Computed values

[r2SCAN+rVV10] short-circuited TiN(111)/Al0.67Sc0.33N(0001)/TiN(111) capacitor with a wurtzite film and Ti-terminated electrodes, 8 cation planes thick, ordered alloy with zigzag chains of the rarer cation, rock-salt TiN strained to fit the film, abrupt single-domain model, with Ru in place of the metal of the electrode's first plane at its top interface, polarized away from the top interface, planes counted from the interface that the polarization points away from (remark: not checked against measurements; the electrode is strained by up to 5.6%; an electrode reconstructed): layer-resolved density of states at EF for cation layer 1 = 0.022 per eV per cation, layer-resolved density of states at EF for cation layer 2 = 0.0014 per eV per cation, layer-resolved density of states at EF for cation layer 3 = 0.00029 per eV per cation, layer-resolved density of states at EF for cation layer 4 = 7.4e-05 per eV per cation, layer-resolved density of states at EF for cation layer 5 = 0.00027 per eV per cation, layer-resolved density of states at EF for cation layer 6 = 0.0013 per eV per cation
[r2SCAN+rVV10] a shorted capacitor of polar (Pca21) Hf0.5Zr0.5O2 (001) between W(110) electrodes, 8 cation planes thick, ordered alloy, bcc W strained to fit the film, abrupt single-domain model, polarization counted from cubic fluorite, polarized from bottom to top, with one added H atom between cation planes 3 and 4 from the bottom, one per 79 Å², neutral cell, planes counted from the interface that the polarization points away from (remark: not checked against measurements): layer-resolved density of states at EF for cation layer 1 = 0.12 per eV per cation, layer-resolved density of states at EF for cation layer 2 = 0.0074 per eV per cation, layer-resolved density of states at EF for cation layer 3 = 0.00041 per eV per cation, layer-resolved density of states at EF for cation layer 4 = 3.1e-05 per eV per cation, layer-resolved density of states at EF for cation layer 5 = 5.8e-05 per eV per cation, layer-resolved density of states at EF for cation layer 6 = 0.00064 per eV per cation
[r2SCAN+rVV10] a shorted capacitor of polar (Pca21) HfO2 (001) between IrAl(110) electrodes, 8 cation planes thick, CsCl-type IrAl strained to fit the film, abrupt single-domain model, polarization counted from cubic fluorite, polarized from bottom to top, with one O moved from the film's outermost layer into the electrode at the top interface, one per 79 Å², neutral cell, planes counted from the interface that the polarization points away from (remark: not checked against measurements): layer-resolved density of states at EF for cation layer 1 = 0.058 per eV per cation, layer-resolved density of states at EF for cation layer 2 = 0.0023 per eV per cation, layer-resolved density of states at EF for cation layer 3 = 0.00019 per eV per cation, layer-resolved density of states at EF for cation layer 4 = 1e-05 per eV per cation, layer-resolved density of states at EF for cation layer 5 = 2.5e-05 per eV per cation, layer-resolved density of states at EF for cation layer 6 = 0.00030 per eV per cation
[r2SCAN+rVV10] polar o-phase (Pca21) Hf0.5Zr0.5O2(001) with RuAl(110) top and bottom contacts shorted together, 8 cation planes thick, ordered alloy, CsCl-type RuAl strained to fit the film, abrupt single-domain model, polarization counted from cubic fluorite, with 1/2 O added and 1/2 H added for each outermost cation at its top interface, polarized toward the top interface, planes counted from the interface that the polarization points away from (remark: not checked against measurements): layer-resolved density of states at EF for cation layer 1 = 0.063 per eV per cation, layer-resolved density of states at EF for cation layer 2 = 0.0033 per eV per cation, layer-resolved density of states at EF for cation layer 3 = 0.00025 per eV per cation, layer-resolved density of states at EF for cation layer 4 = 1.7e-05 per eV per cation, layer-resolved density of states at EF for cation layer 5 = 2.1e-05 per eV per cation, layer-resolved density of states at EF for cation layer 6 = 0.00027 per eV per cation